First-principles data

formula; space group; functional; result
tetragonal Na3AsS4; #114; hybrid DFT (HSE06); calculated minimum direct band gap 2.70 eV
trigonal Cs2LiCoF6; #164; r2SCAN+rVV10; calculated Eg 2.70 eV